DFT results

At the rev-vdW-DF2 level, the reaction Al(Cp)* → Al* + (Cp)* on Al/Ru-terminated RuAl(110) (remark: this method missed its lab check; an adsorbate's ring lies on the surface, and has nearly left its metal) shows an energy barrier for the surface reaction from the adsorbed initial state of 0.29 eV.
At the r2SCAN+rVV10//rev-vdW-DF2 level, the elementary step CCCHC(O)CO* + * → CCCHCO* + CO* on Rh(100) (remark: the same calculation in rev-vdW-DF2 missed its lab check) shows an energy barrier for the surface reaction from the adsorbed initial state of 0.23 eV.
At the RPBE//rev-vdW-DF2 level, CH3CH2OH* → CH2CH2OH* + H* on Ru(0001) precovered with 2.9 tmm nm⁻² (1.02 nm² cell, tmm: trimethylenemethane) shows an energy barrier for the surface reaction from the adsorbed initial state of 2.77 eV, an Ea of the reverse step, with the products adsorbed apart as the reference of 0.80 eV and an apparent activation energy relative to the gas-phase reactant of 2.86 eV.
At the rev-vdW-DF2 level, the reaction MoO2(CH3)I* → MoO2I* + CH3* on Mo(111) (remark: this method missed its lab check) shows an energy barrier for the surface reaction from the adsorbed initial state of 0.04 eV.